DFT results

Within r²SCAN, orthorhombic TiTa$_{2}$N$_{5}$ (110) (Cmcm) is found to have an ionization energy of 5.00 eV.
orthorhombic Mg$_{2}$SnGeN$_{4}$ (Pmn2$_{1}$) was studied in HSE, where its calculated band gap equals 2.76 eV.
Within HSE, tetragonal RbHfAsSe (P4/nmm) is found to have a calculated band gap of 0.25 eV.
The (0001) surface of Rh4Pd3 (R-3m) was studied in r²SCAN (remark: on (0001), with the saddle 0.05 eV below the gas), where its barrier to splitting gaseous H2 in r2SCAN equals 0 eV.
PbS3 (P-421m) was studied in HSE, where its calculated least direct gap equals 1.54 eV.
The (11-20) surface of Nb3SeS3 (P63/m) was studied in r2SCAN+rVV10, where its work function equals 4.71 eV.
An antimony-for-tellurium substitution (SbTe) in monoclinic Rb$_{2}$CuNbOTe$_{3}$ (P2$_{1}$/c) was studied in derived from HSE06, and from the study of a defect (r2SCAN, against HSE06's band edges, with one trapped carrier's self-interaction removed), where its distance of the dopant's acceptor level from the nearer band edge equals 0.81 eV.
Within r²SCAN, the (116) surface of V6TcRh (I4/mmm) is found to have a surface energy of 3.14 J/m².
orthorhombic RbPd$_{2}$ (Cmcm) was studied in r²SCAN, where its density equals 6.85 g/cm³, its energy above competing phases equals -30 meV/atom, its cohesive energy equals 3.01 eV/atom and its states at Fermi level equals 0.43 per eV per atom.
rhombohedral Hf$_{2}$W$_{3}$Ru (11-26) (R-3m) was studied in r²SCAN, where its surface energy equals 3.16 J/m².
Within r2SCAN+rVV10, triclinic (NH$_{4}$)$_{2}$Cd(NH$_{3}$)$_{2}$(C$_{2}$O$_{4}$)Cl$_{2}$ (P-1) is found to have a bulk modulus of 13 GPa.
VO2F·H2O (Pc) was studied in r2SCAN+rVV10, where its volume equals 9.1 Å³ per atom.
monoclinic Al$_{4}$Sb$_{2}$Te$_{2}$Se (Cm) was studied in r2SCAN+rVV10, where its magnetic moment equals 0.00 μB per atom.
GaCrO3 (R32) was studied in r2SCAN+U, where its formation energy equals -2.25 eV per atom.
Within r²SCAN, Zr3C2Bi2 (R-3m) is found to have a bulk modulus of 59 GPa.
CuBe7Zn4 (R-3m) was studied in r²SCAN, where its formation energy equals -0.01 eV per atom.
orthorhombic Mg$_{4}$ZnO$_{5}$ (Immm) was studied in HSE, where its formation energy equals -2.52 eV per atom.
hexagonal Zr$_{2}$NbTe$_{3}$ (P-62m) was studied in r2SCAN+rVV10, where its magnetic moment equals 0.00 μB per atom.
Within r2SCAN+rVV10, monoclinic Zn$_{2}$BeTe$_{3}$ (Cc) is found to have a bulk modulus of 55 GPa.
orthorhombic NaMg$_{2}$InTe$_{4}$ (Pmn2$_{1}$) was studied in r2SCAN+rVV10, where its volume equals 35.5 Å³ per atom.
Within r2SCAN+rVV10, tetragonal CsTaN$_{2}$ (100) (I-42d) is found to have a surface energy of 1.75 J/m².
Within r²SCAN, rhombohedral SrBiAlTiO$_{6}$ (10-10) (R3) is found to have a surface energy of 1.27 J/m².
Within HSE, hexagonal Ba$_{5}$Ru$_{2}$O$_{9}$Cl$_{2}$ (P6$_{3}$/mmc) is found to have a calculated band gap of 2.81 eV.
Within r²SCAN, monoclinic Li$_{7}$Ta$_{11}$N$_{16}$ (P2/m) is found to have a magnetic moment of 0.00 μB per atom.
Within HSE, orthorhombic Bi$_{2}$Mg$_{10}$Te$_{7}$ (Imm2) is found to have a calculated least direct gap of 2.12 eV and a calculated band gap with spin-orbit coupling of 1.79 eV.
Within r²SCAN, FrRu2P2 (P4/nmm) is found to have a density of 6.85 g/cm³, an energy above competing phases of 354 meV/atom and a states at Fermi level of 0.44 per eV per atom.
tetragonal CuZnPS$_{4}$ (I-4) was studied in r²SCAN, where its formation energy equals -0.52 eV per atom.
Within r²SCAN, hexagonal Ta$_{3}$VN$_{4}$ (P-6m2) is found to have a formation energy of -1.30 eV per atom.
Within r2SCAN+rVV10, trigonal MgBe$_{2}$N$_{2}$ (01-11) (P-3m1) is found to have a semilocal ionisation energy of 4.09 eV and a semilocal electron affinity of -0.67 eV.
orthorhombic MoAlGe (F222) was studied in r²SCAN, where its formation energy equals -0.24 eV per atom.
orthorhombic MgZn$_{2}$S$_{3}$ (Cmc2$_{1}$) was studied in HSE, where its calculated band gap equals 3.83 eV.
Within r²SCAN, orthorhombic Ta$_{3}$MoNi$_{2}$ (133) (Fmm2) (NM calculation) is found to have a surface energy of 3.07 J/m².